Computed values

1. MgPd2Ga in Fm-3m, no. 225: DFT-LDA heat of formation -0.73 eV atom⁻¹